With PBEsol, we obtain for CaYO4 (Cm) a volume of 13.3 Å³/atom. Calculations on a neutral Hg vacancy in cubic BiHgBaNa (No. 216) (32-atom simulation cell) with r2SCAN yield a mean outward shift of the defect site's first shell of neighbours of 0.010 Å and a largest shift of a host atom of 0.035 Å. Calculations on monoclinic SnHf$_{3}$O$_{8}$ (No. 3) with PBEsol yield a calculated band gap of 3.73 eV. With PBEsol, we obtain for neutral B in an interstitial position in monoclinic NiCo$_{6}$Si$_{7}$ (No. 12) (28-atom simulation cell) (remark: doubtful: the cells may differ in a second way, such as a distortion that only some of them made, so their differences needn't come from the stated change) a density of states within about 0.4 eV of the Fermi level of 0.352 states/eV per atom, a net spin moment of the cell of 0.000 μB and a largest spin moment on one atom of 0.000 μB. With r2SCAN, we obtain for a Co atom occupying a Cu lattice site in rhombohedral TaCu$_{3}$S$_{3}$Te (No. 160) (1 out of 12) a lattice constant a of 8.039 Å, a lattice constant c of 9.403 Å, a mean distance from the doped site to its 6 nearest neighbours of 2.540 Å and a change in volume per atom of -0.244 %. With LDA, we obtain for monoclinic Al$_{3}$GaAsPSb$_{2}$ (No. 8) a volume of 24.5 Å³/atom. With r2SCAN+rVV10, we obtain for a Ga atom occupying a Ge lattice site in rhombohedral BaB$_{2}$GeO$_{6}$ (No. 148) (1 out of 7) (remark: doubtful: it includes the strain energy of another functional's geometry) a substitution energy of 1.63 eV. Calculations on Pd2P (Fm-3m) with rVV10 yield a density of states within about 0.2 eV of the Fermi level of 0.701 states/eV per atom and a mean Fermi velocity of 5.534 10⁵ m/s. With PBEsol, we obtain for tetragonal Ga$_{4}$Mn$_{5}$V (No. 123) a density of states within about 0.2 eV of the Fermi level of 0.687 states/eV per atom, a spin polarisation near the Fermi level of -37.43 %, a shear modulus (Hill average) of 63.97 GPa, a Young's modulus (Hill average) of 167.4 GPa, an elastic constant C11 of 275.0 GPa and an elastic constant C12 of 109.7 GPa. Calculations on orthorhombic Al$_{3}$PdCa$_{2}$SrGe$_{2}$ (No. 38) with PBEsol yield a formation energy of -0.63 eV/atom. Calculations on a neutral Sc vacancy in monoclinic Zn$_{3}$Au$_{2}$Sc$_{2}$ (No. 12) (28-atom simulation cell) with HSE06 yield a density of states within about 0.4 eV of the Fermi level of 0.425 states/eV per atom. Calculations on Hg substituting for Zn in MgTiZn2 (P4/mmm) (1 in 16) with optB88-vdW yield a density of states within about 0.4 eV of the Fermi level of 0.601 states/eV per atom. With r2SCAN, we obtain for a Na atom occupying an Al lattice site (6-fold site) in trigonal Al$_{3}$Pt$_{2}$ (No. 164) (1 out of 18) a substitution energy of 2.15 eV. With HSE06, we obtain for a neutral Al-on-Ca antisite in Ca2Rh3Al (R-3m) (24-atom cell) a density of states within about 0.4 eV of the Fermi level of 0.408 states/eV per atom. With WC, we obtain for an Au atom occupying a Pt lattice site in rhombohedral AlPtCaSr (No. 160) (25% Au-doped) a density of states within about 0.4 eV of the Fermi level of 0.771 states/eV per atom. With WC, we obtain for Ga substituting for Si in akimotoite (MgSiO3) (R-3) (1 in 8) (remark: doubtful: it includes the strain energy of another functional's geometry) a substitution energy of 5.03 eV.